Computed values

Compound & System & Theory & Remark & Result \\
\hline
bare NiAl(110) & S atom (in F3S; bonded to 3 F, and to Ni of the surface) of reacted SF6 (split into F3S (on Ni) and 3 × F (on Al)), coverage 1.08 per nm² & r2SCAN ΔSCF on r2SCAN+rVV10 geometries & its lab check passed, but had no case like this; other products may be lower & core-level S 2p3/2 binding energy (from the Fermi level, calibrated to one measured line) 167.43 eV \\
an isolated pair of neutral Bi atoms & lowest electronic state found, classical scattering by the repulsive part of the potential, by centre-of-mass energy & scalar-relativistic Hartree-Fock & not checked against measurements & momentum-transfer cross section (at 100 eV) 6.66 Å²; momentum-transfer cross section (at 300 eV) 4.43 Å²; momentum-transfer cross section (at 1000 eV) 2.64 Å²; momentum-transfer cross section (at 3000 eV) 1.50 Å² \\
amorphous oxide with a metal composition of In:Ga:Zn = 2:2:1 & O atom (bonded to 2 Ga and 1 Zn at 1.82 to 1.98 Å), defect-free, quenched sample 4 & r2SCAN & such values missed their lab check; a learned potential made the glass & quadrupole coupling C_Q of ¹⁷O 5.15 MHz; field-gradient asymmetry η 0.68 \\
the reaction SiClF3* → SiF3* + Cl* on Si-terminated Mo3Si(110) & - & rev-vdW-DF2 & not checked against measurements & reaction energy (each species adsorbed separately) -0.75 eV \\
the reaction Ir(EtCp)* → Ir* + (EtCp)* on Ir(111) & - & optB88-vdW//rev-vdW-DF2 & the same calculation in rev-vdW-DF2 missed its lab check; the saddle has no imaginary mode on a rigid slab; DFT didn't follow the whole path & activation barrier from the adsorbed reactant 1.87 eV \\
OH-terminated wurtzite ZnO(0001) with a bridging hydroxyl density of 5.6 nm⁻² & MoO2Cl2 adsorbed, 1.08 nm² cell & HSE06-D3(BJ)//r2SCAN+rVV10 & not checked against measurements; includes a rearrangement of the surface; the polar slab has an unscreened field & molecular adsorption energy (negative if bound) -3.88 eV \\
gas-phase DEA reaction GeH$_{2}$F + e⁻ → GeH$_{2}$⁻ + F & - & ωB97M-V//ωB97X-D3(BJ) & not checked against measurements & thermochemical threshold energy at 0 K 3.13 eV \\
m-HfO$_{2}$ & B-on-Hf substitution, net spin 2 μB at charge +1 and 1 μB at charge 0 & HISS & it has rearranged away from the named sites; the same atoms are lower as another defect; the host also self-traps holes; such values missed their lab check & vertical photoionization energy (hole release from charge +1) 2.49 eV \\